Calculated properties

Within LAK on r²SCAN geometries, an O atom (bonded to 1 In and 2 Ga; 2.75 Å from the defect) at interstitial H (charge -1; as a hydroxyl; nearest metals In at 2.5 Å, In at 2.7 Å, Zn at 2.7 Å, In at 2.8 Å and Ga at 3.0 Å) in a-InGaZnO (In:Ga:Zn = 2:1:1) (remark: such values missed their lab check; a learned potential made the glass; metals trap two of the electrons, and in HSE06 such forms are almost never as stable as charge +1; includes a lasting rearrangement of the glass) is found to have a ¹⁷O quadrupole coupling constant (C_Q) of 5.62 MHz.
An O atom (bonded to 2 In, 1 Ga and 1 Zn; 2.86 Å from the defect) (the lower in coupling of 2 such) at an O vacancy holding one H (charge +1; as H on metal; the missing O was bonded to 2 In and 1 Zn; nearest metals In at 2.1 Å, In at 2.1 Å, Zn at 2.2 Å, In at 3.2 Å and Zn at 3.2 Å) in a-InGaZnO (In:Ga:Zn = 5:1:3) was studied in LAK on r²SCAN geometries (remark: such values missed their lab check; a learned potential made the glass), where its ¹⁷O quadrupole coupling constant (C_Q) equals -1.40 MHz.
Within HSE06 on r²SCAN geometries, an O atom (bonded to 1 In and 2 Zn; 2.50 Å from the defect) at interstitial H (charge -1; as H on metal; nearest metals Zn at 1.7 Å, Zn at 1.8 Å, Zn at 2.9 Å, In at 3.0 Å and Ga at 3.6 Å) in amorphous InGaZnO<sub>4</sub> with a low mass density of 5.24 g cm⁻³ (remark: such values missed their lab check; a learned potential made the glass; usually not the lowest form at this charge; includes a lasting rearrangement of the glass) is found to have a ¹⁷O quadrupole coupling constant (C_Q) of 5.17 MHz.
An O atom (bonded to 2 In and 2 Zn at 1.91 to 2.43 Å) in amorphous In-Ga-Zn oxide (In:Ga:Zn = 2:1:3) (defect-free, quenched sample 1) was studied in r²SCAN with semicore states (remark: such values missed their lab check; a learned potential made the glass), where its ¹⁷O quadrupole coupling constant (C_Q) equals -1.48 MHz.
Within LAK on r²SCAN geometries, an O atom (bonded to 2 In and 2 Zn; 3.83 Å from the defect) at interstitial H (charge -1; as a hydroxyl; nearest metals Zn at 2.4 Å, Ga at 2.5 Å, Zn at 2.6 Å, In at 2.8 Å and In at 3.0 Å) in amorphous In-Ga-Zn oxide (In:Ga:Zn = 5:1:6) (remark: such values missed their lab check; a learned potential made the glass; it may ionize in a larger cell; metals trap two of the electrons, and in HSE06 such forms are almost never as stable as charge +1) is found to have a ¹⁷O quadrupole coupling constant (C_Q) of 1.99 MHz.
An O atom (bonded to 2 Ga and 1 Zn; 3.84 Å from the defect) at interstitial H (charge -1; as H on metal; nearest metals Zn at 1.6 Å, Zn at 1.8 Å, Zn at 2.8 Å, Zn at 3.2 Å and Ga at 3.3 Å) in amorphous Ga-Zn mixed oxide with a molar Ga-to-Zn ratio of 1:2 was studied in LAK on r²SCAN geometries (remark: such values missed their lab check; a learned potential made the glass; usually not the lowest form at this charge; includes a lasting rearrangement of the glass), where its ¹⁷O quadrupole coupling constant (C_Q) equals 5.76 MHz.
Within DFT (r2SCAN), an O atom (neighbours Ga at 1.84 Å (which has 4 O), Ga at 1.88 Å (3 O), In at 2.14 Å (5 O); 2.81 Å from the defect) at interstitial H (charge -1; as H on metal; nearest metals Ga at 1.5 Å, Ga at 2.8 Å, Ga at 3.1 Å, Ga at 3.3 Å and In at 3.4 Å) in amorphous In-Ga mixed oxide with a molar In-to-Ga ratio of 1:5 (remark: such values missed their lab check; a learned potential made the glass; usually not the lowest form at this charge) is found to have a ¹⁷O quadrupole coupling constant (C_Q) of 5.22 MHz and an asymmetry parameter η of the electric field gradient tensor of 0.41.
Within LAK on r²SCAN geometries, an O atom (bonded to 2 In and 1 Ga; 3.93 Å from the defect) at interstitial H (charge +1; as a hydroxyl; nearest metals In at 2.6 Å, In at 2.6 Å, In at 2.9 Å, In at 3.2 Å and Ga at 3.4 Å) in amorphous In-Ga mixed oxide with a molar In-to-Ga ratio of 2:1 (remark: such values missed their lab check; a learned potential made the glass) is found to have a ¹⁷O quadrupole coupling constant (C_Q) of 3.28 MHz.